## Re5RuN2 [Pmm2], element: N, hole: whole
r2SCAN, with a whole hole results
N K-edge E0 (first inflection, FCH): 399.3 eV
photon energy of the first N K-edge NEXAFS peak (FCH): 400.2 eV
N K-edge XANES first-peak cross section (full core hole): 2.182 Mb
N K-edge XAS energy at maximum intensity, E_max (FCH): 400.2 eV